{"compound": "YSc2As3", "space_group": "No. 139", "system": "on the lattice of YSc2Sb3", "method": "PET-OMAD-S (machine-learned potential)", "elastic constant C44 [GPa]": 35.98, "Poisson's ratio (Hill average)": 0.156, "longitudinal speed of sound in a polycrystal [km/s]": 4.279, "transverse speed of sound in a polycrystal [km/s]": 2.732, "elastic Debye temperature [K]": 302.0}
{"compound": "Ti3Cu4", "space_group": "No. 139", "system": "+2.4% biaxial strain in the (001) plane", "method": "r²SCAN", "lattice constant a [Å]": 3.191, "lattice constant c [Å]": 19.41, "density [g/cm³]": 6.683, "mean distance to the nearest neighbour [Å]": 2.609, "shortest distance from Ti to its first shell of neighbours [Å]": 2.618, "longest distance from Ti to its first shell of neighbours [Å]": 3.191, "observed": "unstrained Ti3Cu4 (tetragonal, I4/mmm): a = 3.13, c = 19.94 Å"}